{"compound": "NaGdPd2F8", "space_group": "I422, tetragonal", "method": "Boltzmann equation in r2SCAN", "proportion of κL due to wave-like phonon tunnelling at 300 K (Boltzmann equation, r2SCAN) [%]": 9.58, "mean ratio of phonon line width to phonon frequency at 300 K (DFT-BTE, r2SCAN) [%]": 3.66}
{"compound": "Zn2Al4Si5O18", "space_group": "Cccm, orthorhombic", "method": "Boltzmann equation in r2SCAN", "proportion of κL due to wave-like phonon tunnelling at 300 K (Boltzmann equation, r2SCAN) [%]": 21.29, "mean ratio of phonon line width to phonon frequency at 300 K (DFT-BTE, r2SCAN) [%]": 1.95}